HSE06 on r2SCAN geometries predicts that an O atom (bonded to 1 In and 3 Zn; 2.48 Å from the defect) at an O vacancy holding one H (charge -1; as H on metal; the missing O was bonded to 2 In and 2 Zn; nearest metals In at 1.7 Å, Zn at 1.9 Å, In at 2.1 Å, Zn at 2.4 Å and Ga at 3.4 Å) in InGaZnO4 (amorphous, quench rate = 3 K/ps) (remark: such values missed their lab check; a learned potential made the glass; it may ionize in a larger cell; metals trap two of the electrons, and in HSE06 such forms are almost never as stable as charge +1) has an oxygen-17 quadrupolar coupling C_Q of -3.54 MHz.
r2SCAN+rVV10 with HSE06 band edges gives Nb on the As site in alpha-arsenic triselenide (on the 4e site with 3 Se neighbours at a mean 2.43 Å, with the pure elements as reservoirs) (remark: not checked against measurements) a formation energy with the Fermi level at midgap of -0.15 eV and a most stable charge state with the Fermi level at midgap of 0.00 e.
PBEsol on rescaled r2SCAN geometries gives a freestanding [111]-oriented nanowire, 1 nm in diameter, of ScAl (Pm-3m, No. 221) (24 atoms per repeat, as Al12Sc12, 300 K, current along the wire) (remark: not checked against measurements; partly reconstructed from the ideal cut) a G_ball of 1.43 G₀, an area-specific ballistic conductance G_bal/A of 0.143 ×10¹⁵ S/m², a specific ballistic conductance (G/A) divided by its bulk value of 0.380, a σ/σ_bulk in the constant relaxation time approximation with τ = τ_bulk of 0.0663 and a relative contribution of the majority spin channel to the total ballistic conductance of 36 %.
r2SCAN+rVV10 predicts that CH on Se's site in free-standing monolayer 1T-HfSe2 has a stable charge state at midgap Fermi level of -1 e.
r²SCAN gives Cl at an interstitial site in Nb4N3 (I4/mmm, No. 139) (most stable site, Cl next to 6 Nb and 12 N) (remark: rough, from a coarse k-mesh) a relaxation volume ΔV_rel of 13.9 Å³.
r²SCAN predicts that C-site Si at the C-core 90° partial (Shockley type, basal plane) in silicon carbide (SiC) (P6_3mc, No. 186) (4H polytype, Burgers vector 1/3⟨1-100⟩, line along ⟨11-20⟩, glide plane (0001), core structure: glide set, with the single-period reconstruction, one defect per 12.3 Å of line) (remark: not checked against measurements) has a charge transition level ε(+1/0) at the dislocation core, relative to the bulk VBM of 0.58 eV, a charge transition level ε(0/-1) at the dislocation core, relative to the bulk VBM of 1.56 eV, a charge transition level ε(-1/-2) at the dislocation core, relative to the bulk VBM of 2.02 eV and a +1/0 charge-state transition energy in the bulk crystal, away from the dislocation, referenced to the bulk valence band edge of 0.07 eV.
r2SCAN ΔSCF gives Hg on the Ga site in gallium arsenide (GaAs) (charge -1, atom: As with 3 Ga at 2.41 Å and 1 Hg at 2.59 Å, 2.6 Å from the defect) (remark: such values missed their lab check; one k-point can split like atoms by about 0.3 eV) an As 3d core-level binding energy shift from the defect-free crystal of -0.55 eV, an initial-state term of ΔEB(As 3d) (defective minus perfect crystal) of -0.52 eV and a core-hole screening component of the arsenic 3d XPS chemical shift vs. the defect-free crystal of -0.03 eV.
DD-RSH-CAM predicts that Pd at an interstitial site in ordered Hf0.5Zr0.5O2 (Cmmm, No. 65) (remark: a lower state may be missing; less sure for a partly filled d or f shell; this method missed its lab check) has a (+/0) CTL above the VBM of 3.88 eV, a (+/0) CTL below the CBM of 2.64 eV, a (0/2-) CTL above the VBM of 5.62 eV and a (0/2-) CTL below the CBM of 0.90 eV.
rev-vdW-DF2//r2SCAN+rVV10 predicts that a neutral Si atom on As's site in clean GaAs(111)A-2×2 (1.66 nm² cell) (remark: r2SCAN+rVV10 missed its lab check; a carrier lies partly on the slab's underside) has a segregation energy from the sixth atomic layer to the second atomic layer (a fourfold site), negative if favourable of 0.03 eV, an E_seg(L6→L2, threefold), negative for favourable segregation of 0.26 eV and an energy of the atom in the fourth layer relative to the sixth layer of -0.03 eV.
PBEsol on HSE06 geometries predicts that interstitial H (charge +1; 1.0 Å into the amorphous SiO2 from the Si/SiO2 interface at the channel's upper face; nearest its centre are H at 0.0 Å, O at 1.0 Å and O at 1.7 Å) in a stack of ZrO2/SiO2/(001) Si heterostructure (remark: atoms' shifts narrowly missed their lab check; one small model of the interface) has an initial-state O 1s binding energy shift due to the defect, for a single atom 2.5 Å from the defect centre of 0.40 eV, an initial-state Si 2p binding energy shift due to the defect, for a single atom 2.6 Å from the defect centre of 0.65 eV, an initial-state O 1s binding energy shift due to the defect, for a single atom 2.7 Å from the defect centre of 0.39 eV, an initial-state O 1s binding energy shift due to the defect, for a single atom 3.4 Å from the defect centre of 0.39 eV, an initial-state O 1s binding energy shift due to the defect, for a single atom 3.8 Å from the defect centre of 0.29 eV and an initial-state Si 2p binding energy shift due to the defect, for a single atom 3.8 Å from the defect centre of 0.37 eV.
r²SCAN predicts that tin interfacial diffusion at the coincidence-lattice interface of Rh(111) against Al-terminated Al2O3(0001) in its α phase (matched at 3:1 surface cells, rotated by 30°, Al2O3 strained by -2.2% and -2.2%) (remark: this method missed its lab check; an idealized interface; the cell's two interfaces act on each other across the thin layer) has an energy of substitutional Sn above the most favourable Sn configuration there of 0.00 eV.
RPBE//rev-vdW-DF2 predicts that the reaction HCl* → Cl* + H* on Al/Ir-terminated IrAl(110) precovered with 7.8 Cl per nm² (1.02 nm² cell) (remark: the barrier may be too high, as the path starts above the reactants' lowest state; the layer rearranges into a higher form than its reference, and a lower one may exist; the clean surface's value is doubtful) has a transition-state destabilisation relative to the clean surface, both energies referenced to the gas (positive = less stable) of 1.23 eV.
transition-state theory on RPBE with r2SCAN+rVV10's prefactor predicts that a single Cu atom adsorbed at the B step edge (triangular microfacet) of Re(0001) (remark: the same calculation in r2SCAN+rVV10 missed its lab check on barriers; only a scale, as the barrier is under 3 kT) has a single-path rate of terrace migration by hopping at 400 °C of 2.1e+11 s⁻¹.
transition-state theory on HSE06-D3(BJ)//r2SCAN+rVV10 gives the ligand transfer Cl* + SiI(CH3)3 → I* + SiCl(CH3)3, which hands I to a top Hf atom (originally bonded to 4 O and 3 Cl) on chlorinated (-111) facet of m-HfO2 carrying 9.2 Cl per square nanometre (1.31 nm² cell) (remark: r2SCAN+rVV10 missed its lab check on barriers; a lower path may exist; includes the strain of a crowded layer; this method's largest rise lies between other states) a log10 of the gas-surface reaction rate per open site in s⁻¹ at 1 Torr and 150 °C, gas phase as the initial state of -18.2, a log10 of the gas-surface reaction rate per open site in s⁻¹ at 1 Torr and 250 °C, gas phase as the initial state of -14.6, a log10 of the gas-surface reaction rate per open site in s⁻¹ at 1 Torr and 350 °C, gas phase as the initial state of -12.2, a log10(k/s⁻¹) from the adsorbed state at 150 °C of -12.5, a log10(k/s⁻¹) from the adsorbed state at 250 °C of -7.8 and a log10(k/s⁻¹) from the adsorbed state at 350 °C of -4.6.
RPBE on r2SCAN geometries gives Ru on the Si site in rhodium silicide (RhSi) (Pnma, No. 62) (remark: not checked against measurements) a defect formation energy of dissolved Ru, chemical potentials fixed by bulk Ru and bulk Si of 3.71 eV.
r²SCAN predicts that Rh on the Ta site in tantalum disilicide (TaSi2) (P6_222, No. 180) (remark: not checked against measurements) has a defect formation energy of dissolved Rh, chemical potentials fixed by bulk Rh and bulk Ta of 1.07 eV.
r2SCAN with HSE06 band edges gives Ag at an interstitial site in YAG (YAG) (Ia-3d, No. 230) (remark: a lower state may be missing) a 0–0 transition energy for electron capture starting from charge state +2 of 4.67 eV, a Franck-Condon shift dFC for capture of an electron by a center of charge +2 of 1.04 eV, a mean phonon energy ħω for electron capture at q = +2 of 66 meV, a Huang–Rhys factor (lower bound) for electron capture in the +2 charge state of 15.9, a classical energy barrier to non-radiative electron capture by the defect in charge state +2 of 3.15 eV and an emission FWHM at 300 K for electron capture in charge state +2 of 0.67 eV.
HSE06 on r2SCAN+rVV10 geometries predicts that t-phase HfO2 (P42/nmc) with 12.5% Y (cation-site basis) and 3.12% compensating O vacancies (O-site basis) (clamped to the polar phase's (001) plane at -2% biaxial strain, in its own lowest orientation, one quasi-random Hf28Y4O62 cell) (remark: not checked against measurements; the tetragonal cell is distorted, and is tetragonal only on average) has a highest occupied state relative to that of the polar Pca2_1 film (anion alignment) of 0.02 eV and a CBM position referenced to the CBM of the polar Pca21 film, using anion alignment of 0.48 eV.
r²SCAN predicts that an In atom (bonded to 6 O; 3.57 Å from the defect) at an O vacancy (charge +2; the missing O was bonded to 2 In and 1 Zn; nearest metals Zn at 1.5 Å, In at 2.1 Å, Zn at 2.7 Å, In at 2.9 Å and Zn at 3.1 Å) in amorphous In-Zn oxide (In:Zn = 2:1) (remark: not checked against measurements; a learned potential made the glass; without the cell's charged background, about 0.2 eV higher per unit of positive charge; with the core hole its sign may differ) has an initial-state chemical shift of the In 1s binding energy from its mean in the defect-free film of -0.41 eV and an initial-state ΔBE(In 1s) vs. the same atom without the defect of -0.26 eV.
harmonic transition-state theory on RPBE//rev-vdW-DF2 gives CH3CH(CH3)OH* → CH3CH(CH3)O* + H* on Mo(110) precovered with 10.7 O/nm² (1.12 nm² cell) (remark: the layer has a lower arrangement that the search missed; may be too fast, as any rise to the separated fragments isn't counted) a log10(k1/s⁻¹), forward step, T = 200 °C of 6.3, a log10(k1/s⁻¹), forward step, T = 300 °C of 7.5 and a log10(k1/s⁻¹), forward step, T = 400 °C of 8.3.
ωB97M-V//ωB97X-D3(BJ) gives gaseous Te(NHtBu) (name: (tert-butylamido)tellurium) (remark: not checked against measurements; a ground state's spin is unsure; spin-contaminated) an IP_ad of 7.52 eV.
PBEsol on HSE06 geometries predicts that Nb on the Mg site in magnesium oxide (MgO) (charge 0, spin 3/2, about Oh symmetry, nucleus: Nb with 6 O at 2.21 Å, part of the defect and with the most spin) (remark: not checked against measurements) has a nuclear quadrupole coupling constant for niobium-93 of 0.00 MHz.
RPBE//rev-vdW-DF2 predicts that the surface reaction HCOOH* → HCOO* + H* over Ru(10-15) in the presence of 1.8 adsorbed acac groups per nm² (1.69 nm² cell, acac: acetylacetonate) (remark: the barrier may be far too high, as the path may not begin at the reactant's lowest pose) has an activation energy from the adsorbed reactant of 0.24 eV and a reverse barrier height, Eb,rev, from products at infinite separation on the surface of 1.57 eV.
rev-vdW-DF2 gives BHOC(CF3)(CHC(CF3)(O))(ads) on Rh(100) (remark: some starts fell apart, so it may be short-lived) a longest oxygen-carbon bond length in the adsorbate of 1.45 Å, a largest C-C bond length inside the adsorbate of 1.54 Å and a longest carbon-fluorine bond length in the adsorbate of 1.36 Å.
PBEsol ΔSCF on r2SCAN+rVV10 geometries gives a C atom (in C7H9; bonded to H and 2 C; C-C 1.39 to 1.40 Å) of the adsorbed product of the step Ru(EtCp)2 → Ru(EtCp)* + EtCp* on Ir(111), with a quarter layer of O in fcc hollows (2×2) (coverage 0.98 per nm²) (remark: not checked against measurements; the product may have lower forms) a core-level C 1s binding-energy shift (relative to C bonded to H, 2 C and Ru in gaseous Ru(EtCp)2, the lower in binding energy of 2 such, after adding the adsorbate-free surface's work function) of -0.34 eV.
PBE0-D3(BJ) on r2SCAN+rVV10 geometries gives the reaction Ga-O + NH3 → Ga-NH2 + H-O of one molecule with one Ga-O bond in glassy Ga2O3 (lowest found in a search over such bonds) (remark: barely checked against measurements; a learned potential made the glass; probably about 0.2 eV too low, to judge by coupled cluster on molecules; the search is unsure in glasses with a metal; the attacked bond doesn't fully break; includes a lasting rearrangement of the glass) an energy of the activated complex relative to the free gas and the bare glass of -0.21 eV.
r2SCAN+rVV10 gives the reaction Ga-N-H* + AlMe3 → Ga-N-AlMe2* + CH4 (next cycle's ligand exchange; following N-H* + GaMe3 → N-GaMe2* + CH4 and then N-GaMe2* + NH3 → N-GaMe(NH2)* + CH4 and then N-GaMe(NH2)* + NH3 → N-Ga(NH2)2* + CH4; the grafted Ga is bonded to one N and one NH2 of the surface) on NH2/NH-terminated β-Si3N4(0001) (6.0 and 6.0 nm⁻², respectively) (1.50 nm² cell) a length of the newly formed Al–N bond in the product of 1.77 Å.
ωB97M-V/SMD//B3LYP-D4 predicts that the aqueous-phase hydrolysis of the W-O linkage by H3O⁺ in the WO2(OH)-OWO2OH cluster representing WO3 (4 further explicit waters, etchant at 1 mol/L, hydrolysis) (remark: this method missed its lab check; includes the metal's uptake of water; the metal may hold too few waters; forms with a further bridge, which can be much lower, were left out) has an electronic energy of the reactant complex relative to the isolated reactants of -116.8 kJ mol⁻¹ and a ΔE_elec of the product complex vs. separated reactants of -85.6 kJ mol⁻¹.
r2SCAN-D4/SMD//B3LYP-D4 gives the aqueous cleavage of the Si-Ge bond of SiH3-GeH3 (a cluster model of SiGe) by HF2⁻ with NH4⁺ (3 further explicit waters, etchant at 1 mol/L, its parts already together, associative path) (remark: this method missed its lab check; the change with temperature is unreliable; rough, as its top isn't a saddle; ωB97M-V's barriers for Ge and SiGe are far above those from measured etch rates) a log10 k (Eyring, per bond, k in s⁻¹, 80 °C, 1 M preassociated etchant) of -0.7.
LAK on r2SCAN geometries predicts that an O atom (bonded to 3 Ga; 3.60 Å from the defect) at interstitial H (charge -1; as a hydroxyl; nearest metals In at 2.3 Å, Ga at 2.5 Å, Ga at 2.6 Å, Ga at 2.7 Å and Zn at 3.0 Å) in amorphous indium gallium zinc oxide with an atomic ratio of In:Ga:Zn = 2:3:1 (remark: such values missed their lab check; a learned potential made the glass; metals trap two of the electrons, and in HSE06 such forms are almost never as stable as charge +1; includes a lasting rearrangement of the glass) has an oxygen-17 quadrupolar coupling C_Q of 4.22 MHz.
LAK on r2SCAN geometries gives a Zn atom (bonded to 4 O and 1 H; to 4 O without the defect; 2.16 Å from the defect) at an O vacancy holding two H (charge 0; as two H on metals; the missing O was bonded to 3 In; nearest metals In at 2.0 Å, In at 2.1 Å, In at 2.2 Å, In at 3.3 Å and Zn at 3.3 Å) in amorphous oxide of In and Zn in the atomic ratio 5:1 (remark: such values missed their lab check; a learned potential made the glass) a C_Q(⁶⁷Zn) of 25.2 MHz.
HSE06-D3(BJ)//r2SCAN+rVV10 with a ωB97M-V cluster correction predicts that the etch step (*O)SiCl3 + HCl(g) + H2O(g) → *OH + H2O(g) + SiCl4(g) (HCl breaking the last Si-O back bond, with H2O as the proton's relay; once the site has reacted with 2 HCl) on hydroxylated (101) face of α-cristobalite (SiO2) bearing 4.9 Q³ silanols per nm² (1.63 nm² cell) (remark: not checked against measurements; a proton is already shared or passed in the adsorbed state; other bonds change too) has a total adsorption energy of the two co-adsorbed reactants (negative for exothermic adsorption) of -1.17 eV.